YNi3Si2 (P6/mmm) | rev-vdW-DF2+U+SOC | N(E) within ~0.4 eV of E_F 0.663 states/eV per atom
TaPd9Sb2 (P4/mmm), neutral Sb vacancy, 24-atom simulation cell | HSE06 | N(E) within ~0.4 eV of E_F 0.305 states/eV per atom
NaCl-type ScP | PBEsol | N(E) within ~0.4 eV of E_F 0.142 states/eV per atom
Ti3Ir2CuGaAl2 (Amm2) | r²SCAN+SOC | N(E) within ~0.4 eV of E_F 0.484 states/eV per atom